Computed values

Task: estimate the r²SCAN+rVV10 with HSE06 band edges result for a cubic InP(110)/cubic BaTe(100) stack.
Answer: valence band offset ΔEv (positive if lower in BaTe) -0.0648 eV and conduction band offset ΔEc (positive if lower in BaTe) -0.727 eV

Q: What does r2SCAN meta-GGA give for Lu on In2AsP(001)?
A: The areal energy density of the interface is -2.71 J/m².

Q: What does r²SCAN+rVV10 give for R-3m CuCrO2(1-102) on P4/nmm BaHCl(001)?
A: The work of separation (WoS) is 0.540 J/m², the minimum atom–atom distance between film and substrate is 2.46 Å and the interface dipole Δ is 0.111 eV.

Q: What does r²SCAN+rVV10 with HSE06 band edges give for a rhombohedral InSe(0001)/hexagonal WS2(0001) stack?
A: The valence band offset ΔEv (positive if lower in WS2) is -0.203 eV and the conduction band offset ΔEc (positive if lower in WS2) is -0.583 eV.